Computed values

[DFT (r2SCAN)] Sc₃HfAu₄ (R3̄m): dNN(Hf–Au) = 2.88 Å, dNN(Sc–Au) = 2.90 Å